DFT results

RPBE//r2SCAN+rVV10 gives the reaction AsH3(g) → AsH2* + H* (dissociative adsorption) at the two atoms of one dimer (bare Si and bare Si) on clean Si(001)-2×1 (2.36 nm² cell) (remark: r2SCAN+rVV10 missed its lab check on barriers) an activation barrier (from the adsorbed state) of 0.53 eV, a transition-state energy (relative to the separated reactants) of 0.10 eV and a reverse barrier of 1.97 eV.

ωB97M-V//ωB97X-D3(BJ) gives gaseous CoF(OH)⁻ (anion of: fluoro(hydroxo)cobalt) a ground-state spin multiplicity of 3.

ωB97X-D3(BJ) gives SnCl₂ + Si₂H₆ → SnHCl + SiH₃SiH₂Cl (gas-phase ligand exchange) a reaction entropy at 298 K and 1 bar of 16.4 J/(mol K) and a zero-point contribution to the reaction enthalpy of -3.2 kJ/mol.

transition-state theory on r2SCAN+rVV10 predicts that AsH3 adsorbed on amorphous SiO₂ with 4.1 OH/nm² (surface cell area 1.45 nm², p = 10 Pa) (remark: not checked against measurements; one patch of a glass that a learned potential made; the slab has a lower form) has a log10 of the equilibrium fractional coverage by the intact molecule, ignoring reactions (250 °C) of -7.3.

rev-vdW-DF2 gives the H-transfer step from adsorbed CH₃OH to the Ir(211) surface, CH₃OH* → CH₃O* + H* (remark: this method missed its lab check) an activation barrier from the adsorbed reactant of 0.55 eV and an energy of the transition state relative to the gas-phase reactant of -0.36 eV.

RPBE gives S at a Σ3(110) twist GB in bcc Mo (0.84 nm² per solute atom) (remark: only its sign in r2SCAN was checked against measurements) a Rice-Wang change in the work of separation per solute atom (negative if embrittling) (solute at its most stable site on either fracture surface) of -3.77 eV.

rev-vdW-DF2//r2SCAN+rVV10 predicts that the reaction OH(surface) + 1/2 Br2(g) → Br(surface) + 1/2 O2(g) + 1/2 H2(g) on hydroxylated bixbyite In2O3(111), with 3.4 bridging OH per nm², after replacing 1.1 OH per nm² by Br (1.78 nm² cell) (remark: not checked against measurements) has a mean reaction energy (from zero up to this coverage) of 0.83 eV.

RPBE//rev-vdW-DF2 predicts that the reaction CoCp(CO)* → Co(CO)* + (Cp)* on Si-terminated CoSi2(111) (remark: this method puts whole depositions too far uphill) has a reaction energy (each species adsorbed separately) of -0.45 eV.